Computed values

tetragonal manganese boride (Mn3B2) in #127, (101)-oriented surface, 7.7 Å thick film by AM05 → work function φ 3.96 eV
tetragonal La-Sc-Sn compound La3ScSn12 in #123, neutral La vacancy (site 1 of 2), 32 atoms/cell by GGA-PBEsol → DOS within ~0.4 eV of E_F 0.543 states/eV per atom